First-principles data

Task: estimate the ωB97M-V//r²SCAN+rVV10 result for the reaction O-H* + Sb(NMe2)3 → O-Sb(NMe2)2* + HNMe2 (first ligand exchange) on α-cristobalite SiO₂(101) surface with a single-silanol density of 4.9 nm⁻² (slab model with a 1.63 nm² lateral cell) (remark: not checked against measurements).
Answer: adsorption energy before reaction (negative if bound) -1.03 eV, energy change on going from the separated reactants to the separated products -1.15 eV, energy of reaction from isolated reactants to adsorbed products, before any product desorbs -1.16 eV and desorption energy E_des (gaseous product) 0.01 eV